Formula & Symmetry & Case & Theory & Remark & Result \\
\hline
KGaGeSeS3 & P1 & - & PET-OMAD-S+D3(BJ) (machine-learned potential) & - & ΔH$_{f}$ -0.8 eV atom⁻¹ \\
LuSbO$_{4}$ & I4$_{1}$/a, #88 & - & PBEsol+U & doubtful & directionally averaged hole effective mass (harmonic mean) 3.986 m_0 \\
MgHgS$_{2}$ & P3m1, #156 & uniaxial [1-100] strain of +2.25%, laterally clamped & AM05 & - & theoretical band gap 0.5 eV \\
AgInSnTe$_{4}$ & I-4, #82 & - & PET-OMat-S (machine-learned potential) & - & bulk modulus K 21 GPa \\